First-principles data

With AM05, we obtain for a neutral Te vacancy in SnGe5Se5Te [P3m1] (48-atom cell, from the pure elements) (remark: doubtful: it includes the strain energy of another functional's geometry) an E_f of 2.01 eV. With vdW-DF-C09, we obtain for neutral Bi on the Mg site (BiMg) (10-fold site) in intermetallic Mg6AuBi2 [P-62m] (27-atom supercell, referenced to the pure elements) (remark: doubtful: it includes the strain energy of another functional's geometry) an E_f of 1.23 eV. With PBEsol, we obtain for neutral Ta on the Ru site (TaRu) (site 3 of 3) in intermetallic Ta5NbW3Ru3 [Pm] (24-atom supercell, referenced to the pure elements) an E_f of 0.77 eV. Calculations on a neutral missing Mo atom (Va(Mo)) (next to 2 S and 4 Se) in Mo3S6Se2V [Cm] (24-atom supercell, referenced to the pure elements) with r²SCAN+D3(BJ) (remark: doubtful: the cell, or its vacuum, may be too small for this result) yield an E_f of 5.62 eV.